Within r2SCAN, an In atom (bonded to 5 O at 2.07 to 2.18 Å) in amorphous InGaZnO4 (non-defective cell, melt-quench realization 2) (remark: such values missed their lab check, which had only other elements; a learned potential made the glass) is found to have a ¹¹⁵In NMR quadrupolar coupling parameter C_Q of -160 MHz and a quadrupolar asymmetry parameter η_Q of 0.84.